First-principles data

According to r²SCAN, Fe$_{13}$Si$_2$ [No. 2] has a mean Bader charge (Fe) of 0.05 e and a mean Bader charge (Si) of -0.31 e.
According to r²SCAN+U, Co2FeGeO6 [R3] has an electrons per atom (filled shells, Ge 4p) of 0.9, a band centre from the valence band top (filled shells, Ge 4p) of -5.33 eV, an electrons per atom (filled shells, O 2p) of 5.1 and a band centre from the valence band top (filled shells, O 2p) of -3.43 eV.
At the r²SCAN level, LaPtSi [No. 198] shows a colour CIELAB (L*) of 79, a colour CIELAB (a*) of -2, a colour CIELAB (b*) of 5 and a colour CIELAB (C*) of 5.
According to r²SCAN+rVV10, CsHgNaSe$_2$ [No. 67] has a shear modulus of 9.4 GPa, a Young's modulus of 24.0 GPa, a Poisson ratio of 0.28, a density of 5.27 g/cm³, a hydrostatic bulk modulus of 17.9 GPa and a universal anisotropy index of 0.20.
According to r²SCAN shifted to the HSE06 gap, AuF [No. 141] has a refractive index at long wavelengths of 2.29, an electronic permittivity of 5.26, a refractive index at 589 nm of 2.50, a birefringence at long wavelengths of 0.051, a birefringence at 589 nm of 0.091 and an onset of direct absorption at 1 per μm of 2.06 eV.
According to r²SCAN, Cr$_4$GaN$_2$Zn [No. 187] has a bulk modulus of 142 GPa.
At the r²SCAN level, La5Ga2Sb [I4/mcm] shows a hydrostatic bulk modulus of 46.4 GPa.
According to r²SCAN, Hf$_5$N$_5$Sc [No. 12] has an interband ε2 (3 eV) of 8.3 and an interband ε2 (5 eV) of 5.3.